Computed values

| compound | system | functional | density of states within about 0.4 eV of the Fermi level [states/eV per atom] |
|---|---|---|---|
| WC-type niobium(III) nitride | -0.8% biaxial strain in the (0001) plane | vdW-DF-C09 | 0.124 |